Computed values

anatase TiO2, Co dopant on a Ti site (CoTi), charge -1, spin 2, about Cs symmetry, nucleus: Ti with 6 O at 1.87 to 2.00 Å, 3.78 Å from the atom with the most spin; PBEsol on HSE06 geometries (remark: not checked against measurements); nuclear quadrupole coupling constant CQ of ⁴⁷Ti -10.2 MHz
antiferrodistortive SrTiO3, W dopant on a Ti site (WTi), charge +1, spin 1/2, about C1 symmetry, nucleus: Ti with 6 O at 1.88 to 2.03 Å, 3.95 Å from the atom with the most spin; HSE06 (remark: not checked against measurements; some of the distortion may be the host's own); nuclear quadrupole coupling constant CQ of ⁴⁷Ti -4.20 MHz; electric field gradient asymmetry parameter 0.47